{"compound": "HfCoNiSi2", "space_group": "C2/m, no. 12", "system": "neutral Co antisite on the Hf site, supercell of 30 atoms", "method": "DFT (PBEsol)", "density of electronic states g(E) within roughly 0.4 eV on either side of the Fermi level [states/eV per atom]": 0.653, "spin polarisation near the Fermi level [%]": -3.44, "net magnetic moment of the simulation cell (spin only) [μB]": 0.614, "maximum site-projected spin moment [μB]": 0.573}
{"compound": "ordered CdS0.4Se0.2Te0.4 (11-20) surface", "space_group": "R3m, no. 160", "system": "4.3-Å-thick slab", "method": "LAK", "ionisation energy [eV]": 5.86}
{"compound": "ordered Hf0.25Zr0.75Se2", "space_group": "P-3m1, no. 164", "method": "DFT-LDA", "theoretical electronic band gap [eV]": 0.00}
{"compound": "NiHI", "space_group": "P63/mmc", "system": "(11-20) surface, 6.6 Å film", "method": "DFT (PBE)", "surface energy [J/m^2]": 0.21}
{"compound": "Li5CuCl6", "space_group": "P3m1, no. 156", "system": "neutral vacant Cl site (site 4 of 6), supercell of 36 atoms", "method": "DFT (PBE)", "average nearest-neighbor outward relaxation at the defect site [Å]": -0.248, "maximum host-atom displacement [Å]": 0.628}
{"compound": "TiNbO4 (1 0 0) surface", "space_group": "I-4m2, no. 119", "system": "7.8-Å-thick slab", "method": "DFT (r2SCAN)", "remark": "doubtful", "density of electronic states g(E) within roughly 0.2 eV on either side of the Fermi level [states/eV per atom]": 0.240}
{"compound": "InAlNSb", "space_group": "P3m1, no. 156", "method": "DFT-LDA", "density of electronic states g(E) within roughly 0.2 eV on either side of the Fermi level [states/eV per atom]": 0.238}
{"compound": "CaAl2Si2", "space_group": "P-3m1", "system": "Zn substituting for Al, 1 in 12", "method": "MACE-MPA-0 (machine-learned potential)", "ΔE_sub [eV]": 0.32}
{"compound": "CsCl-type LiPd (1 1 0) surface", "system": "4.2-Å-thick slab", "method": "DFT (PBE)", "density of electronic states g(E) within roughly 0.2 eV on either side of the Fermi level [states/eV per atom]": 0.477}
{"compound": "SnGeTe2", "space_group": "Cm", "system": "(010) surface, 8.6 Å film", "method": "DFT (PBE)", "E_vac − E_CBM [eV]": 3.99}
{"compound": "ScAlO3 (0 0 1) surface", "space_group": "C2/m, no. 12", "system": "11.5-Å-thick slab", "method": "DFT (PBEsol)", "ionisation energy [eV]": 6.52}
{"compound": "FeIn2S4", "space_group": "I41/amd, no. 141", "system": "S-site Cl, 1 in every 16 substituted", "method": "PW91", "density of electronic states g(E) within roughly 0.4 eV on either side of the Fermi level [states/eV per atom]": 0.401, "spin polarisation near the Fermi level [%]": -96.08, "net magnetic moment of the simulation cell (spin only) [μB]": 15, "maximum site-projected spin moment [μB]": 3.086}
{"compound": "FeCoTe2", "space_group": "P-4m2, no. 115", "system": "sheet, 2 ML", "method": "rev-vdW-DF2", "remark": "doubtful", "mean nearest-neighbour distance [Å]": 2.464, "vertical distance between the top and bottom atoms [Å]": 9.134, "mean interlayer d-spacing [Å]": 5.971}
{"compound": "Al6Co2Ni", "space_group": "P-31m, no. 162", "method": "MEAM (force field)", "remark": "doubtful: it relaxed to a cell whose proportions differ from the given one's by over 8%", "shear modulus (VRH average) [GPa]": 39.20, "E_VRH [GPa]": 106.0, "largest normal-mode wavenumber at the simulation cell's Brillouin-zone center [1/cm]": 406.0, "mixing energy relative to Al2Ni and Al2Co in the P-3m1 structure [meV atom⁻¹]": 21.43, "Poisson's ratio (Voigt–Reuss–Hill average)": 0.352, "polycrystalline longitudinal sound velocity [km/s]": 6.239}
{"compound": "CaCo2As2 (1 0 1) surface", "space_group": "I4/mmm, no. 139", "system": "3.7-Å-thick slab", "method": "DFT (r2SCAN)", "density of electronic states g(E) within roughly 0.2 eV on either side of the Fermi level [states/eV per atom]": 0.632, "spin polarisation near the Fermi level [%]": -14.06, "maximum site-projected spin moment [μB]": 1.333}
{"compound": "Fe2CoAl (1 1 0) surface", "space_group": "P4/mmm, no. 123", "system": "3.8-Å-thick slab", "method": "EAM (force field)", "surface energy [J/m^2]": 1.57}
{"compound": "Sc2In3AlN6", "space_group": "P2/m, no. 10", "method": "DFT-LDA", "remark": "doubtful: it includes the strain energy of another functional's geometry", "mixing energy relative to Sc5AlN6 and In5AlN6 in the P2/m structure [meV atom⁻¹]": 55.02}
{"compound": "Zr2Ti2VN5", "space_group": "Imm2, no. 44", "method": "DFT (PBE)", "theoretical electronic band gap [eV]": 0.00}
{"compound": "ordered SiSe0.5S1.5", "space_group": "Cm, no. 8", "method": "HSE06@PBE", "theoretical electronic band gap [eV]": 3.31}
{"compound": "B2 AlCo", "space_group": "Pm-3m, no. 221", "method": "r2SCAN+rVV10", "density of electronic states g(E) within roughly 0.4 eV on either side of the Fermi level [states/eV per atom]": 0.455, "shear modulus (VRH average) [GPa]": 136.9, "E_VRH [GPa]": 335.2, "Poisson's ratio (Voigt–Reuss–Hill average)": 0.225, "polycrystalline longitudinal sound velocity [km/s]": 7.768, "transverse wave speed c_T in a polycrystalline solid [km/s]": 4.629, "measured": "Young's modulus = 294 GPa (B2)"}
{"compound": "AgAl (11-20) surface", "space_group": "R-3m, no. 166", "system": "5.8-Å-thick slab", "method": "DFT (PBEsol)", "electron work function [eV]": 4.02}
{"compound": "TiSiC2", "space_group": "P3m1, no. 156", "method": "PBE0", "theoretical largest spacing between adjacent energy levels near the Fermi level [eV]": 2.194, "theoretical energy gap between occupied and unoccupied states [eV]": 2.194}
{"compound": "Heusler LiPd2Ga (1 1 0) surface", "system": "8.4-Å-thick slab", "method": "DFT (PBEsol)", "electron work function [eV]": 4.16}
{"compound": "HgZnBiBr", "space_group": "P3m1, no. 156", "method": "PBE+D3(BJ)", "density of electronic states g(E) within roughly 0.2 eV on either side of the Fermi level [states/eV per atom]": 0.197}
{"compound": "RuCuAl (1 1 0) surface", "space_group": "F-43m, no. 216", "system": "9.9-Å-thick slab", "method": "MS2", "remark": "doubtful: it includes the strain energy of another functional's geometry", "surface energy [J/m^2]": 0.18}
{"compound": "Mg3Ru2 (0 0 1) surface", "space_group": "P4132, no. 213", "system": "5.2-Å-thick slab", "method": "DFT (PBEsol)", "electron work function [eV]": 3.95}
{"compound": "wurtzite MgSe", "space_group": "P63mc", "system": "(11-20) surface, 6.3 Å film", "method": "HSE06@PBE", "theoretical electronic band gap [eV]": 3.78, "measured": "bulk MgSe (zinc blende, F-43m): band gap = 4.05 eV (300 K)"}
{"compound": "Ga2O3", "space_group": "Ia-3, no. 206", "system": "O-site F, 1 in every 24 substituted", "method": "SevenNet-l3i5 (machine-learned potential)", "ΔE_sub [eV]": 0.24}
{"compound": "GeSc2SeTe3", "space_group": "Imm2, no. 44", "method": "PET-OMAD-S (machine-learned potential)", "V/N [A^3/atom]": 26.9}
{"compound": "zinc-blende ZnSe (1 1 0) surface", "space_group": "F-43m, no. 216", "system": "12.0-Å-thick slab", "method": "DFT (PBE)", "ionisation energy [eV]": 5.70, "measured": "ionisation energy = 6.82 eV ((110) face, photothreshold)"}
{"compound": "InTe", "space_group": "R3m", "system": "sheet, 2 layers", "method": "HSE06@PBE", "ionisation energy [eV]": 5.24}
{"compound": "Ru3Sb (1 1 1) surface", "space_group": "Pm-3m, no. 221", "system": "6.8-Å-thick slab", "method": "MACE-MPA-0 (machine-learned potential)", "surface energy [J/m^2]": 1.44}